Task: estimate the r2SCAN+rVV10 result for an inhibitor layer of pentanenitrile (bound by BuCN → C5H8N* + ½ H2) on clean TiN(100) (1.78 nm² supercell, coverage of 0.6 molecules/nm²).
Answer: work function (WF) 2.98 eV

Q: What does r2SCAN+rVV10 give for the reaction C11H19O2* + H2 → Hthd + H* at a full inhibitor layer of 2,2,6,6-tetramethyl-3,5-heptanedione (enol) (bound by Hthd → C11H19O2* + ½ H2; 1.3 per nm²) on bare Cu(111) slab (1.48 nm² surface unit cell) (remark: this method missed its lab check on layers' densities and losses)?
A: The activation barrier from the adsorbed state is 0.45 eV, the apparent activation energy relative to the separated reactants is 0.43 eV, the reaction energy from the separated reactants to the adsorbed products is -0.60 eV, the E(separated products) − E(separated reactants) is 0.49 eV and the energy required to desorb the gaseous product is 1.09 eV.

Task: estimate the PBE0-D3(BJ)//ωB97X-D3(BJ) result for the gas-phase dissociative ionization e⁻ + (CH2SiCl2)2 → C2H4Cl3Si2 (SMILES Cl[Si]1C[Si](Cl)(Cl)C1) + Cl⁺ + 2 e⁻ (parent molecule: 1,1,3,3-tetrachloro-1,3-disilacyclobutane) (remark: not checked against measurements).
Answer: thermodynamic threshold energy at 0 K 17.64 eV

Task: estimate the HISS result for O interstitial in low-density amorphous InGaZnO₄ (5.53 g/cm³) (peroxo site, q = 0 geometry: d(O–Ga) = 1.87 Å, d(O–Zn) = 1.95 Å, d(O′–Zn) = 1.96 and 2.19 Å) (remark: a learned potential made the glass; not checked against measurements, and a related check on crystals missed; a single hole may be bound too weakly; one site in one model; includes a lasting rearrangement of the glass).
Answer: (0/-) acceptor level below the conduction band 1.68 eV and (0/-) acceptor level above the valence band 1.88 eV

Task: estimate the HSE06 result for an O vacancy near the interface of HfO2/SiO2 on Si(001) (1.1 Å into the amorphous HfO2 from interface 2, the first interface of SiO2 with HfO2, at a site bonded to 3 Hf) (remark: one site in one model; a metastable level; this method missed its lab check).
Answer: E(+1/0) − E_V, with E_V of Si 0.93 eV, E_c − E(+1/0), Si 0.20 eV, (+1/0) charge transition level above the a-SiO₂ VBM 4.43 eV, energy from the +1/0 transition level up to the amorphous SiO₂ CBM 3.04 eV, (+1/0) charge transition level above the a-HfO₂ VBM 4.12 eV and energy from the +1/0 transition level up to the amorphous HfO₂ CBM 1.43 eV

Q: What does ωB97M-V//r2SCAN+rVV10 give for the reaction Zr(acac)2* + F* + Sn(acac)2(g) → Zr(acac)3* + SnF(acac)(g) at a top Zr atom (originally bonded to already come out onto the surface, 6.4 Å from its site, and has 6 F) on fluorinated monoclinic ZrO2(-111), with 18.0 F per nm² (in a rebuilt form of the surface, 1.33 nm² cell) (remark: not checked against measurements; crowded by its periodic images; includes a rearrangement of the surface; the surface has many rebuilt forms, and lower ones may exist; the surface is metastable, as it has a lower form)?
A: The reaction energy of ligand uptake is -0.27 eV.

Q: What does RPBE + defect scattering theory give for a substitutional platinum dopant in cubic iridium in Fm-3m, no. 225 (remark: spin-orbit coupling would change it)?
A: The dρ_0/dc (c → 0) is 0.682 μΩ cm per at.%.

Q: What does RPBE//rev-vdW-DF2 give for the CHNH₂* fragmentation step giving NH₂* + CH* on an Pt(111) slab?
A: The E_a from the adsorbed reactant is 1.21 eV.

Task: estimate the ωB97M-V//r2SCAN+rVV10 result for RuCpEt(CO)2 adsorbed on Si(100)-(2×1), with one OH and one H on each dimer, and every OH on the same side of the row (molecular adsorbate, areal density 0.85 nm⁻²) (remark: not checked against measurements).
Answer: E_ad (negative values indicate attraction to the surface) -0.68 eV

Task: estimate the r2SCAN+rVV10 result for benzene adsorbed on bare Ru(0001) (molecular adsorbate, areal density 0.99 nm⁻²).
Answer: total Bader charge summed over the adsorbate atoms, net of nuclear charge -0.39 e and adsorbate-induced work function change -1.04 eV

Task: estimate the r2SCAN-D4//ωB97X-D3(BJ) result for the gas-phase dipolar dissociation e⁻ + TiF₄(AsH₃) → TiF₄⁻ + AsH₃⁺ + e⁻ (remark: not checked against measurements).
Answer: thermodynamic threshold energy at 0 K 8.70 eV

Q: What does RPBE give for a regular Hf-O bond near the interface of orthorhombic Hf0.5Zr0.5O2(100) on amorphous SiO2 (0.2 Å into the orthorhombic Hf0.5Zr0.5O2 from interface 1, total charge 0, reaction: Hf-O + H2 → Hf-H + H-O) (remark: one path at one site in one model; not checked against measurements)?
A: The E_IS − E(site⁰) − E(H₂, gas) is 0.10 eV, the saddle-point energy relative to the neutral site and H₂ at infinite separation is 2.68 eV and the FS energy referenced to the separated reactants, neutral site and gas-phase H₂ is 0.49 eV.

Task: estimate the r2SCAN+rVV10 result for a free-standing (11-20) film of 6 cation layers cut from α (corundum, R-3c) Al2O3 (indexed on a 4.8 × 4.8 × 13.0 Å cell, with 2 HCl taken up on each face per 36 Å² cell) (remark: not checked against measurements).
Answer: mean cation Bader charge Q_B in cation layer 1 from the surface, averaged over the upper and lower faces 2.51 e, mean cation Bader charge Q_B in cation layer 2 from the surface, averaged over the upper and lower faces 2.52 e and mean cation Bader charge Q_B in cation layer 3 from the surface, averaged over the upper and lower faces 2.52 e

Q: What does rev-vdW-DF2//r2SCAN+rVV10 give for the etch reaction LaCl3(s) + 2 PMe3(g) → LaCl3(PMe3)2(g) of LaCl₃ in its bulk form in P63/m (remark: only r2SCAN+rVV10 has a lab check's verdict)?
A: The net reaction energy per atom removed is 1.12 eV.

Q: What does r2SCAN ΔSCF give for an O atom (neighbours Ga at 1.87 Å (which has 3 O), In at 2.06 Å (6 O), In at 2.11 Å (6 O); 3.18 Å from the defect) at an O vacancy holding one H (charge -1; as H on metal; the missing O was bonded to 3 In and 1 Ga; nearest metals Ga at 1.6 Å, In at 1.7 Å, In at 2.3 Å, In at 2.5 Å and Ga at 3.7 Å) in amorphous In-Ga-Zn oxide (In:Ga:Zn = 3:2:1) (remark: not checked against measurements; a learned potential made the glass; it may ionize in a larger cell; metals trap two of the electrons, and in HSE06 such forms are almost never as stable as charge +1; without the cell's charged background, about 0.2 eV higher per unit of positive charge)?
A: The O 1s binding energy relative to the average for oxygen in the defect-free film is -0.77 eV.

Task: estimate the PBEsol ΔSCF on r2SCAN+rVV10 geometries result for a Zn atom (bonded to 2 C, and to 2 Al and 2 Ru of the surface) of intact adsorbed ZnEt2 on clean RuAl(110) (θ = 1.00 nm⁻²) (remark: its lab check passed, but had no case like this; its calibration, in a metal, may not carry over; at best metastable, as a reacted form is lower).
Answer: Zn 2p3/2 core-level binding energy relative to E_F (calibrated against one experimental peak) 1021.47 eV